DFT results

an O dangling bond (backed by one Si) near the interface of SiO2 on Si(001) (model 3), 5.3 Å into the amorphous SiO2 from interface 1, total charge 0, reaction: O-H + H′2 → O-H′ + HH′ by HSE06 (remark: one path at one site in one model; this method missed its lab check) => activation barrier in the forward direction 2.81 eV